When ordered Hf0.5Ti0.5O2 (space group C2/m) is calculated with MACE-MPA-0 (machine-learned potential), the volume per atom is 13 A^3/atom.